Within r2SCAN+D3(BJ), a two-dimensional crystal of Janus SnSSe (1 layer) is found to have a cleavage energy of 0.29 J/m2.
A neutral S vacancy (3-fold site) in a sheet of Sc4S3Se3 (20-atom cell) was studied in PBE (remark: doubtful: the moment doesn't fit the electron count, so bands are partly filled on this k-mesh), where its net spin moment of the cell equals 1.247 μB and its largest spin moment on one atom equals 0.208 μB.
ordered Sn₀.₅Ge₀.₅Se₂ in C2/m, monoclinic was studied in LDA (remark: doubtful: it includes the strain energy of another functional's geometry), where its energy of formation equals -0.22 eV/atom.
Experiment gives PbS (Fm-3m) a band gap of 0.4 eV (bulk). Within TPSS, galena (lead sulfide) in Fm3̄m, cubic is found to have a theoretical widest gap near the Fermi level of 0.458 eV and a theoretical gap between filled and empty levels of 0.458 eV.
Within r2SCAN, TaNbV4N6 in Amm2 is found to have a density of states within about 0.4 eV of the Fermi level of 0.282 states/eV per atom and an energy of mixing from TaNb5N6 and TaV5N6 in the P-62m structure of 10.48 meV/atom.
Sb incorporated on the Si sublattice (Sb_Si) in YFe₂Si₂ in I4/mmm, tetragonal (1 in 10) was studied in PBEsol (remark: doubtful), where its density of states within about 0.4 eV of the Fermi level equals 0.821 states/eV per atom.
The (100) surface of tetragonal lanthanum vanadate in I4₁/amd, tetragonal (7.5 Å film) was studied in r2SCAN, where its electron affinity equals 3.83 eV.
The (001) surface of InSe in Pnnm (8.3 Å film) was studied in PBEsol, where its surface energy equals 0.28 J/m2.
IrCoAl2 in Fm-3m was studied in PBEsol, where its volume equals 12.5 Å³/atom.
Te substituting for Se in WMoS2Se2 in P-6m2 (1 in 8) was studied in LDA (remark: doubtful: it includes the strain energy of another functional's geometry), where its substitution energy equals 1.04 eV.
A neutral H interstitial defect (Hᵢ) in ordered Sn₀.₂Ge₀.₈S₀.₂Te₀.₈ in P1, triclinic (30-atom cell, from the pure elements) was studied in PET-MAD-S 1.6 (machine-learned potential) (remark: doubtful: it includes the strain energy of another functional's geometry), where its defect formation energy equals 0.85 eV.
Within r2SCAN, Li incorporated on the Na sublattice (Li_Na) in Na₂CaOF₂ in P4/mmm, tetragonal (1 in 8) (remark: doubtful: it includes the strain energy of another functional's geometry) is found to have a substitution energy of -0.29 eV.
Within RPBE, a neutral Pb vacancy (V_Pb) (next to 3 S and 3 Se) in Pb₃S₂Se in P3̄m1, trigonal (24-atom cell, from the pure elements) (remark: doubtful: it includes the strain energy of another functional's geometry) is found to have a defect formation energy of 1.63 eV.
Within PBE, In incorporated on the Pb sublattice (In_Pb) in ordered PbZr₀.₅Ti₀.₅O₃ in I4mm, tetragonal (1 in 6) (remark: doubtful) is found to have a net spin moment of the cell of 0.250 μB and a largest spin moment on one atom of 0.041 μB.
Within PBE+D3(BJ), a neutral Sb vacancy (V_Sb) in L-antimony(III) oxyfluoride (24-atom cell) is found to have a net spin moment of the cell of 1 μB and a largest spin moment on one atom of 0.126 μB.
Br substituting for S (site 2 of 6) in TaMo3S6Se2 in Pm (1 in 12) was studied in PBE+D3(BJ), where its density of states within about 0.4 eV of the Fermi level equals 0.154 states/eV per atom.